h-boron nitride, Al atom occupying a B lattice site neighboring a N-on-B antisite, at the measured lattice, charge -1, spin 1/2, about C1 symmetry, nucleus: B with 3 N at 1.48 to 1.50 Å, with the most spin; HSE (remark: this charge is never the stable one; a lower, rearranged state exists; in a test radical the isotropic part was over 25% off the all-electron value); isotropic ¹¹B hyperfine coupling constant: 43.5 MHz; b(¹¹B) (A∥ = a + 2b): 20.0 MHz